| compound | symmetry | theory | result |
|---|---|---|---|
| Sc₃Hf₄Zr | Pmm2 | r²SCAN | Sc–Sc nearest-neighbor distance 2.87 angstrom; minimum scandium–zirconium bond distance d_min 2.87 angstrom; minimum hafnium–zirconium bond distance d_min 2.94 angstrom; minimum scandium–hafnium bond distance d_min 3.00 angstrom |
| Fe(HF2)F2 | C2/c | r2SCAN+U+rVV10 | minimum hydrogen–fluorine bond distance d_min 1.14 angstrom; minimum iron–fluorine bond distance d_min 1.92 angstrom |
| thallous hydroxide | P2₁ | r2SCAN+rVV10 | minimum oxygen–hydrogen bond distance d_min 0.97 angstrom; minimum thallium–oxygen bond distance d_min 2.44 angstrom |
| Ta3Nb3Ru2 | Immm | r²SCAN | minimum tantalum–ruthenium bond distance d_min 2.76 angstrom; minimum niobium–ruthenium bond distance d_min 2.78 angstrom; Nb–Nb nearest-neighbor distance 2.82 angstrom; minimum tantalum–niobium bond distance d_min 2.82 angstrom |
| Co(OH)Cl | P6₃mc | r2SCAN+U+rVV10 | minimum oxygen–hydrogen bond distance d_min 0.97 angstrom; minimum cobalt–oxygen bond distance d_min 2.09 angstrom; minimum cobalt–chlorine bond distance d_min 2.51 angstrom |
| GaPo | P-6m2 | r2SCAN+rVV10 | Ga–Ga nearest-neighbor distance 2.43 angstrom; minimum gallium–polonium bond distance d_min 2.76 angstrom |
| HfZrCu₆ | R3̄ | r²SCAN | Cu–Cu nearest-neighbor distance 2.42 angstrom; minimum hafnium–copper bond distance d_min 2.69 angstrom; minimum zirconium–copper bond distance d_min 2.70 angstrom |
| Rb₂GeOSeS | C2/m | r2SCAN+rVV10 | minimum germanium–oxygen bond distance d_min 1.85 angstrom; minimum germanium–sulfur bond distance d_min 2.15 angstrom; minimum germanium–selenium bond distance d_min 2.29 angstrom; minimum rubidium–oxygen bond distance d_min 3.16 angstrom; minimum rubidium–sulfur bond distance d_min 3.25 angstrom |
| MgZnGa2 | P4/mmm | r²SCAN | Ga–Ga nearest-neighbor distance 2.88 angstrom; minimum magnesium–zinc bond distance d_min 2.88 angstrom |
| Ag₃BrCl₂ | Cc | r2SCAN+rVV10 | minimum silver–chlorine bond distance d_min 2.59 angstrom; minimum silver–bromine bond distance d_min 2.72 angstrom |
| YIrIn₅ | P4/mmm | r²SCAN | minimum iridium–indium bond distance d_min 2.75 angstrom; In–In nearest-neighbor distance 2.96 angstrom; minimum yttrium–indium bond distance d_min 3.23 angstrom |
| C₁₃H₁₁N | P2₁ | r2SCAN+rVV10 | minimum hydrogen–nitrogen bond distance d_min 1.01 angstrom; minimum carbon–hydrogen bond distance d_min 1.08 angstrom; C–C nearest-neighbor distance 1.39 angstrom; minimum carbon–nitrogen bond distance d_min 1.39 angstrom |
| GaZr₄S₈ | F4̄3m | r²SCAN | minimum gallium–sulfur bond distance d_min 2.33 angstrom; minimum zirconium–sulfur bond distance d_min 2.54 angstrom |
| In₃Sn₃Se₈ | R3̄m | r2SCAN+rVV10 | minimum indium–selenium bond distance d_min 2.58 angstrom; minimum tin–selenium bond distance d_min 2.88 angstrom |
| RbBa₂SbO₅ | Immm | r²SCAN | minimum antimony–oxygen bond distance d_min 2.00 angstrom; minimum barium–oxygen bond distance d_min 2.61 angstrom; minimum rubidium–oxygen bond distance d_min 3.15 angstrom |
| EuIrSi₃ | I4mm | r²SCAN | minimum iridium–silicon bond distance d_min 2.36 angstrom; minimum europium–silicon bond distance d_min 3.11 angstrom |
| K6O(AsO4)Cl | F-43m | r²SCAN | minimum arsenic–oxygen bond distance d_min 1.70 angstrom; minimum potassium–oxygen bond distance d_min 2.54 angstrom; minimum potassium–chlorine bond distance d_min 3.78 angstrom |
| MgZrNi | Cmcm | r²SCAN | Ni–Ni nearest-neighbor distance 2.53 angstrom; minimum magnesium–nickel bond distance d_min 2.65 angstrom; minimum zirconium–nickel bond distance d_min 2.66 angstrom |
| CeRhSb | Pnma | r²SCAN | minimum rhodium–antimony bond distance d_min 2.69 angstrom; minimum cerium–rhodium bond distance d_min 3.02 angstrom |
| NiPdSe | Pnma | r²SCAN | minimum nickel–selenium bond distance d_min 2.33 angstrom; minimum palladium–selenium bond distance d_min 2.56 angstrom |
| Mn₃Cr₃Sb₂O₁₆ | Cm | r2SCAN+U | minimum chromium–oxygen bond distance d_min 1.87 angstrom; minimum manganese–oxygen bond distance d_min 1.87 angstrom; minimum antimony–oxygen bond distance d_min 1.93 angstrom |
| Bi₂FeIrO₈ | Cmmm | r2SCAN+U | minimum iridium–oxygen bond distance d_min 1.91 angstrom; minimum iron–oxygen bond distance d_min 1.98 angstrom; minimum bismuth–oxygen bond distance d_min 2.16 angstrom |
| Y₂PtAg | Amm2 | r²SCAN | minimum platinum–silver bond distance d_min 2.91 angstrom; minimum yttrium–platinum bond distance d_min 2.95 angstrom; minimum yttrium–silver bond distance d_min 2.98 angstrom |
| TbNiNpO₆ | P3̄1c | r2SCAN+U | minimum neptunium–oxygen bond distance d_min 2.01 angstrom; minimum nickel–oxygen bond distance d_min 2.06 angstrom; minimum terbium–oxygen bond distance d_min 2.30 angstrom |